Computed values

Calculations on orthorhombic Al9Mg2Y3 [Immm, no. 71] with PBE yield an enthalpy of formation of -0.32 eV per atom.
Calculations on orthorhombic Pb2CdRh3La3 [Amm2, no. 38] with r2SCAN yield a computed E_gap of 0.00 eV.
Calculations on cubic HgRb2S2 [Pa-3, no. 205] with r2SCAN+rVV10 yield a theoretical density of 3.68 g cm⁻³ and a cohesive energy (E_coh) of 2.63 eV per atom.
With HSE06, we obtain for cubic AlSrRbF6 [F-43m, no. 216] an enthalpy of formation of -3.67 eV per atom.
Calculations on monoclinic Sr4SiI3Br [C2/m, no. 12] with r2SCAN yield a theoretical density of 3.84 g cm⁻³, an energy relative to competing phases of 31 meV atom⁻¹ and a cohesive energy (E_coh) of 3.44 eV per atom.
With PBEsol+DMFT at 600 K, paramagnetic, we obtain for zinc blende cobaltous oxide [F-43m, no. 216] (double counting: following, kelvin: 600) a paramagnetic DFT+DMFT gap of 2.7 eV, a maximum persistent local magnetic moment along one axis in the paramagnetic state (DMFT) of 2.8 μB and a max. local √⟨m_z²⟩ (DMFT) of 2.87 μB.
With r2SCANh, we obtain for tetragonal YLiS2 [I41/amd, no. 141] an enthalpy of formation of -2.15 eV per atom.
With r2SCAN+rVV10, we obtain for V2O5 [C2/m] a total magnetic moment per atom of 0.00 μ_B/atom.